formula; symmetry; system; functional; N(E) within ~0.2 eV of EF [states/eV per atom]; Hill shear modulus [GPa]; E_Hill [GPa]; stiffness matrix element C11 [GPa]; stiffness matrix element C12 [GPa]; stiffness matrix element C44 [GPa]; measured
Sc3AlN; Pm-3m; on the lattice of Sc3InN; PBE; 0.501; 78.26; 183.8; 196.2; 42.88; 79.33; unstrained Sc3AlN (cubic, Pm-3m): Young's modulus 249 GPa